crystal	symmetry	theory	formation enthalpy [eV per atom]
La4Zn2O	Pbam	r2SCAN meta-GGA	-0.88
Rb2Na2CeO4	C2/m	HSE06 hybrid DFT	-1.98
LaTh2Si6	P6/mmm	r2SCAN meta-GGA	-0.64
RbCu2S3	Cmcm	r2SCAN meta-GGA	-0.57